Computed values

crystal	space group	theory	remark	magnetic moment per atom [μ_B/atom]
FeGe2Te2Se	P1	DFT-LDA	not the ground state	0.52